DFT results

Calculations on a Si atom (bonded to 3 Cl and Si) of intact adsorbed Si2Cl6 on β-Si3N4(0001) (6.0 OH/nm², 6.0 NH/nm²) (coverage 0.67 per nm²) with HSE06 ΔSCF on r²SCAN+rVV10 geometries (remark: its lab check passed, but had no case like this; the surface is metastable, as it has a lower form; partly dissociated, with a bond stretched by over 18%; a bond of the surface opens) yield an EB(Si 2p3/2) (adsorbate-free surface E_vac = 0, calibrated to one experimental line) of 108.20 eV and a Si 2p3/2 binding energy shift relative to the substrate peak of 1.06 eV.